| Compound | Space group | Case | Method | Remark | Result |
|---|---|---|---|---|---|
| Al3MnSc3Si2 | P31m, trigonal | neutral Si on the Al site (Si_Al), simulation box of 27 atoms | r2SCAN+rVV10 | not the ground state | density of states within about 0.4 eV of the Fermi energy 0.424 states/eV per atom; spin polarisation near the Fermi level -22.42 %; total spin moment m_s of the cell 4.954 μB; largest local magnetic moment (spin contribution) 2.558 μB |
| stannite Cu2CdSiTe4 | I-42m | Cr substituting for Cd, 1 in 4 | HSE06 | - | substitution energy 0.56 eV |
| Mo4Nb | Fmmm, orthorhombic | (010) surface, 4.5 Å thick layer | N12 | doubtful: it includes the strain energy of another functional's geometry | surface energy γ 2.83 J/m² |
| La3SiN3O2 | Fmm2, orthorhombic | - | HSE06 | - | computed maximum gap around the Fermi energy 2.491 eV; computed gap between the highest occupied and lowest unoccupied levels 2.491 eV |
| Zr3S | Cmcm, orthorhombic | (010) surface, 15.0 Å thick layer | r²SCAN | - | surface energy γ 1.88 J/m² |
| In3MgCo | Pm-3m, cubic | - | rVV10 | - | atomic volume 25.3 Å³ per atom |
| SnSc7O12 | C2, monoclinic | pair in the far arrangement | MACE-MPA-0 (machine-learned potential) | - | E_int of the pair (< 0 for attraction) 0.633 eV |
| Sn3In5 | P4/mmm, tetragonal | - | PBEsol | - | enthalpy of formation -0.01 eV per atom |
| Co2RuTa | I4/mmm, tetragonal | (100) surface, 7.4 Å thick layer | v2-sregTM | - | density of states within about 0.2 eV of the Fermi energy 1.164 states/eV per atom |
| Ce3InC | R-3m | Ge substituting for In, 1 in 7 | r²SCAN | - | density of states within about 0.4 eV of the Fermi energy 1.176 states/eV per atom; spin polarisation near the Fermi level 48.38 %; total spin moment m_s of the cell 16.72 μB; largest local magnetic moment (spin contribution) 0.742 μB |
| ZrSe2Br2 | P-1 | - | r2SCAN+D3(BJ) | doubtful | electron effective mass m* 2.13 m0 |
| ordered Ga0.5Al0.25In0.25Se0.5S0.5 | Cm, monoclinic | - | rev-vdW-DF2 | - | lattice constant a 6.530 angstrom; cell parameter along the b axis 3.774 angstrom; length of lattice vector c 15.92 angstrom; calculated density 4.261 g/cm³; mean nearest-neighbour distance 2.465 angstrom; average distance from Se to its 3 nearest neighbors 2.483 angstrom |
| NiLu | Pnma, orthorhombic | (010) surface, 4.0 Å thick layer | MACE-MPA-0 (machine-learned potential) | - | surface energy γ 1.16 J/m² |
| HgCsBrI2 | P2_1/m, monoclinic | (010) surface, 10.1 Å thick layer | r²SCAN | - | mean nearest-neighbour distance 2.866 angstrom; slab thickness d between the centres of the outermost atoms 7.237 angstrom; shortest interatomic distance d_min 2.594 angstrom |
| cesium lead iodide | Cmcm, orthorhombic | (100) surface, 9.4 Å thick layer | PBEsol | - | electron affinity 3.35 eV |
| VPd2Ag | P4/mmm | (110) surface, 3.9 Å film | r²SCAN | - | density of states within about 0.2 eV of the Fermi energy 0.734 states/eV per atom; spin polarisation near the Fermi level 42.55 %; largest local magnetic moment (spin contribution) 2.107 μB |
| rock-salt zirconium carbide | - | substitutional Li on the Zr site (Li_Zr), sublattice concentration 1/16 | HSE06 | - | density of states within about 0.4 eV of the Fermi energy 0.219 states/eV per atom |
| SrPt4P6 | C2/c | Si substituting for P (site 3 of 3), 1 in 24 | WC | doubtful: it includes the strain energy of another functional's geometry | substitution energy 0.86 eV |
| NbSe2 | Cmcm | - | PBEsol+DMFT | - | largest local d moment surviving at long times in the paramagnet 0.319 μB; largest instantaneous d-shell magnetic moment 1.720 μB; effective mass enhancement 1.235 |
| ordered Mg0.5Zn0.5Se | Pmc2_1, orthorhombic | (010) surface, 14.2 Å thick layer | HSE06 | - | valence band maximum below the vacuum level 6.48 eV |
| Hg3S2Se | Cc, monoclinic | - | PBEsol | without LO-TO splitting | highest phonon wavenumber at q = 0 (without LO–TO splitting) 274 1/cm |
| La4Zn3Ga | R-3m | - | rVV10 | - | density of states within about 0.4 eV of the Fermi energy 0.956 states/eV per atom |
| Sn2TiZr2Se10 | P3m1, trigonal | substitutional Sb on the Sn site (Sb_Sn) (site 1 of 2), sublattice concentration 1/6 | HSE06+D3(BJ) | - | computed maximum gap around the Fermi energy 0.253 eV; computed gap between the highest occupied and lowest unoccupied levels 0.000 eV |
| HfTeSCl2 | Cm | - | B1WC | - | median energy of optical excitations 5.447 eV |
| AlCu3 | P3m1, trigonal | (11-20) surface, 5.3 Å thick layer | HISS | - | electron work function 4.15 eV |
| NaY2AgSe4 | P2/m | Co substituting for Ag, 1 in 4 | LDA | - | total spin moment m_s of the cell 2 μB; largest local magnetic moment (spin contribution) 1.897 μB |
| AgRhTi4 | P4/mmm, tetragonal | (110) surface, 8.5 Å thick layer | HISS | doubtful: it includes the strain energy of another functional's geometry | surface energy γ 2.29 J/m² |
| NbBe3 | R-3m, rhombohedral | substitutional Hf on the Nb site (Hf_Nb) (16-fold site), sublattice concentration 1/12 | LAK | doubtful: it includes the strain energy of another functional's geometry | substitution energy 0.49 eV |
| PtK2H4 | P4_2/mnm, tetragonal | (100) surface, 8.3 Å thick layer | LDA | - | electron affinity 2.14 eV |
| LaInOSe2 | Aem2 | neutral Se vacancy (next to 1 In), 30-atom cell | HSE06 | - | computed maximum gap around the Fermi energy 1.613 eV; computed gap between the highest occupied and lowest unoccupied levels 1.613 eV |
| Ga2CuAu3 | Pmmn, orthorhombic | (001) surface, 10.8 Å thick layer | AM05 | - | electron work function 4.31 eV |
| Hf2S3Te | - | sheet | r²SCAN | - | electron affinity 4.92 eV |